First-principles data

formula; symmetry; case; theory; remark; result
cubic zinc-blende Zn0.67Mg0.33O with La substituted on 8.33% of the cation sites and 4.17% of the cation sites left vacant for charge compensation; -; unstressed, disorder represented by a single Zn26Mg16La4O48 quasirandom cell; DFT-r2SCAN; not checked against measurements; a 4.617 Å
selenium-substituted ZnO in the layered hexagonal structure held planar, with 2.08% of anion sites occupied by Se; -; variable-cell relaxation to zero stress, Zn48O47Se supercell; r²SCAN+rVV10; not checked against measurements; "a 3.425 Å; unit-cell edge c 4.494 Å"
rock salt-type Zn0.67Mg0.33O:Ca (4.17% of cations); -; unstressed, disorder represented by a single Zn30Mg16Ca2O48 quasirandom cell; DFT-PBEsol; not checked against measurements; a 4.270 Å
NaTaO3 perovskite; -; (111) film at 0% biaxial strain, space group Pnma, pseudocubic axes a ≤ b ≤ c; DFT (LDA); "not checked against measurements; functionals give different space groups"; "lattice constant a 3.836 Å; lattice parameter b 3.836 Å; cell parameter along the c axis 3.857 Å; volume per f.u. 56.75 Å³; mean interoctahedral B–X–B bond angle 154.7 deg; greatest deviation of any interaxial angle from 90° 0.3 deg"
GaN:Zn,Zr (16.7 and 16.7 cat%, respectively), layered hexagonal structure with the layers fixed flat; -; pinned to the wurtzite polymorph's (0001) surface mesh, biaxial in-plane strain of +2%, cation disorder from a single Ga32Zn8Zr8N48 SQS; r²SCAN+rVV10; not checked against measurements; "a 3.332 Å; unit-cell edge c 4.839 Å"
GaN:Be,Si (16.7 and 16.7 cat%, respectively), layered hexagonal structure with the layers fixed flat; -; unstressed, disorder represented by a single Ga32Be8Si8N48 quasirandom cell; r²SCAN+rVV10; not checked against measurements; "a 3.187 Å; unit-cell edge c 4.682 Å"
rock salt-type ZnO:Mn (4.17% of cations); -; unstressed, disorder represented by a single Zn46Mn2O48 quasirandom cell; DFT-PBEsol; not checked against measurements; a 4.270 Å
layered hexagonal (held flat) ZnO with Be on 25% of the cation sites; -; clamped to the wurtzite phase's (0001) plane at -2% biaxial strain, one quasi-random Zn36Be12O48 cell; DFT (LDA); not checked against measurements; "a 2.993 Å; unit-cell edge c 5.401 Å"
perovskite SrTiO3:Ba,Hf (1 Ba_Sr + 1 Hf_Ti per 8 f.u.); -; one quasi-random cell, stress-free, space group R3, pseudocubic axes a ≤ b ≤ c; DFT (LDA); not checked against measurements; "lattice constant a 3.893 Å; lattice parameter b 3.893 Å; cell parameter along the c axis 3.893 Å; volume per f.u. 59.00 Å³; mean interoctahedral B–X–B bond angle 168.3 deg; greatest deviation of any interaxial angle from 90° 0.1 deg"
GaN:Li,Ti (4.17 and 8.33 cat%, respectively), layered hexagonal structure with the layers fixed flat; -; unstressed, disorder represented by a single Ga42Ti4Li2N48 quasirandom cell; DFT (LDA); not checked against measurements; "a 3.297 Å; unit-cell edge c 4.595 Å"
cubic zinc-blende Zn0.67Mg0.33O with Al substituted on 12.5% of the cation sites and 6.25% of the cation sites left vacant for charge compensation; -; unstressed, disorder represented by a single Zn23Mg16Al6O48 quasirandom cell; DFT-r2SCAN; not checked against measurements; a 4.524 Å
polar Pca2₁ phase of HfO2 with 6.25 cat.% Sc and 6.25 cat.% V; -; unstressed, disorder represented by a single Hf28Sc2V2O64 quasirandom cell; DFT-r2SCAN; not checked against measurements; "a 5.287 Å; lattice constant b 5.007 Å; unit-cell edge c 5.053 Å"
tin; I41/amd; white-tin-type structure; DFT-r2SCAN; -; "lattice constant a 5.887 Å; unit-cell edge length c 3.192 Å"
Mg-substituted rocksalt BaO (2 Mg_Ba per 16-f.u. cell); -; SG Cm, 1 SQS, stress = 0, pseudocubic a ≤ b ≤ c; DFT-PBEsol; not checked against measurements; "lattice constant a 5.421 Å; lattice parameter b 5.421 Å; cell parameter along the c axis 5.460 Å; volume per f.u. 40.10 Å³; greatest deviation of any interaxial angle from 90° 0.9 deg"
polar orthorhombic (Pca21) HfO2 with Y on 6.25% of the cation sites and H on 3.12% of the anion sites; -; stress-free, one quasi-random Hf30Y2O62H2 cell; DFT-PBEsol; not checked against measurements; "a 5.236 Å; lattice constant b 5.031 Å; unit-cell edge c 5.062 Å"
zinc blende AlN with Li on 4.17% of the cation sites and Hf on 8.33% of the cation sites; -; stress-free, one quasi-random Al42Hf4Li2N48 cell; DFT-r2SCAN; not checked against measurements; a 4.428 Å
perovskite SrZrO3 with 2 Er for Zr and 1 O vacancy in 8 formula units; -; lowest arrangement found, stress-free, space group Pm, pseudocubic axes a ≤ b ≤ c; DFT (LDA); not checked against measurements; "lattice constant a 4.060 Å; lattice parameter b 4.086 Å; cell parameter along the c axis 4.095 Å; volume per f.u. 67.91 Å³; mean interoctahedral B–X–B bond angle 152.7 deg; greatest deviation of any interaxial angle from 90° 0.7 deg"
superlattice of alternating (110) layers of perovskite SrTiO3 and CaTiO3; -; alternating 2 and 2 cation layers, zero stress, space group P-1, pseudocubic axes with a ≤ b; DFT (LDA); not checked against measurements; "lattice constant a 3.804 Å; lattice parameter b 3.816 Å; cell parameter along the c axis 3.820 Å; volume per f.u. 55.46 Å³; mean interoctahedral B–X–B bond angle 160.1 deg; greatest deviation of any interaxial angle from 90° 0.3 deg"
rock-salt Al0.75Sc0.25N co-doped with 8.33 at.% Mg and 8.33 at.% Hf (cation basis); -; unstressed, disorder represented by a single Al28Sc12Hf4Mg4N48 quasirandom cell; DFT (LDA); not checked against measurements; a 4.208 Å
AlN:Mg,Ti (16.7 and 16.7 cat%, respectively), layered hexagonal structure with the layers fixed flat; -; pinned to the wurtzite polymorph's (0001) surface mesh, biaxial in-plane strain of +1%, cation disorder from a single Al32Mg8Ti8N48 SQS; DFT-r2SCAN; not checked against measurements; "a 3.221 Å; unit-cell edge c 4.374 Å"
GaN:Mg,Ge (12.5 and 12.5 cat%, respectively), layered hexagonal structure with the layers fixed flat; -; unstressed, disorder represented by a single Ga36Mg6Ge6N48 quasirandom cell; DFT (LDA); not checked against measurements; "a 3.311 Å; unit-cell edge c 4.570 Å"
zinc blende GaN with Mg on 25% of the cation sites and Mo on 8.33% of the cation sites; -; stress-free, one quasi-random Ga32Mg12Mo4N48 cell; r²SCAN+rVV10; not checked against measurements; a 4.564 Å
polar Pca2₁ phase of HfO2 with 3.12 cat.% Sc and 3.12 cat.% P; -; unstressed, disorder represented by a single Hf30ScPO64 quasirandom cell; r²SCAN+rVV10; not checked against measurements; "a 5.238 Å; lattice constant b 5.017 Å; unit-cell edge c 5.051 Å"
sphalerite-type GaN with Sr and Ge occupying 25% and 25% of the cation sublattice, respectively; -; unstressed, disorder represented by a single Ga24Sr12Ge12N48 quasirandom cell; DFT-r2SCAN; not checked against measurements; a 4.755 Å
rutile TiO2 with 4 Ti replaced by Zn and 8 by Ta in a supercell of 12 formula units; -; lowest-energy config. found, stress = 0, SG P42/mnm, ideal rutile axes a ≤ b; DFT-PBEsol; not checked against measurements; "lattice constant a 4.744 Å; lattice parameter b 4.744 Å; cell parameter along the c axis 3.052 Å; volume per f.u. 34.34 Å³"
anatase TiO2 supercell of 12 formula units containing 3 substitutional B (Ti site) and 1 interstitial B; -; lowest-energy configuration found, zero stress, space group P1, axes of the ideal anatase cell with a ≤ b; DFT (LDA); not checked against measurements; "lattice constant a 3.715 Å; lattice parameter b 3.753 Å; cell parameter along the c axis 9.692 Å; volume per f.u. 33.77 Å³; greatest deviation of any interaxial angle from 90° 1.3 deg"
rutile TiO2 with 1 Ti replaced by B and 1 by Ta in a supercell of 16 formula units; -; lowest-energy configuration found, relaxed to zero stress, space group P1, parent rutile axes with a ≤ b; r²SCAN+rVV10; "not checked against measurements; the rutile cell can't hold a distortion that may lower it"; "lattice constant a 4.589 Å; lattice parameter b 4.627 Å; cell parameter along the c axis 2.944 Å; volume per f.u. 31.25 Å³; greatest deviation of any interaxial angle from 90° 0.2 deg"
zinc blende GaN with Mg on 6.25% of the cation sites and Mo on 2.08% of the cation sites; -; stress-free, one quasi-random Ga44Mg3MoN48 cell; r²SCAN+rVV10; not checked against measurements; a 4.508 Å
rock salt GaN with Mg on 25% of the cation sites and Ge on 25% of the cation sites; -; stress-free, one quasi-random Ga24Mg12Ge12N48 cell; DFT-PBEsol; not checked against measurements; a 4.237 Å
BaZrO3 perovskite with 2 Y on Ba sites and 1 barium vacancy per 8 f.u.; -; lowest-energy arrangement found, fully relaxed cell, space group Pmm2, pseudocubic a ≤ b ≤ c; DFT (LDA); not checked against measurements; "lattice constant a 4.077 Å; lattice parameter b 4.081 Å; cell parameter along the c axis 4.098 Å; volume per f.u. 68.17 Å³; mean interoctahedral B–X–B bond angle 158.8 deg"
In-doped rutile TiO2 with 1 In replacing Ti and 1 interstitial Li per 16 formula units; -; lowest-energy configuration found, relaxed to zero stress, space group P1, parent rutile axes with a ≤ b; DFT-PBEsol; "not checked against measurements; the rutile cell can't hold a distortion that may lower it"; "lattice constant a 4.613 Å; lattice parameter b 4.677 Å; cell parameter along the c axis 2.955 Å; volume per f.u. 31.88 Å³; greatest deviation of any interaxial angle from 90° 0.1 deg"
zinc blende GaN with Li on 4.17% of the cation sites and Ta on 4.17% of the cation sites; -; stress-free, one quasi-random Ga44Li2Ta2N48 cell; DFT (LDA); not checked against measurements; a 4.474 Å